Simulation summary

Li2ThN2 [P-3], at 6 GPa | HSE06+D4 | calculated smallest direct gap 3.405 eV
trigonal TiSiC2 [P3m1, #156], on the lattice of HfSiC2 | hybrid DFT (HSE06) | calculated smallest direct gap 1.752 eV
hexagonal CdSe | GLLB-SC | calculated smallest direct gap 1.369 eV [experiment: band gap 1.8 eV (295 K)]
tetragonal InCuGeSe4 [I-4, #82], +2% biaxial strain in the (001) plane, other dimensions held | AM05 | calculated smallest direct gap 0.699 eV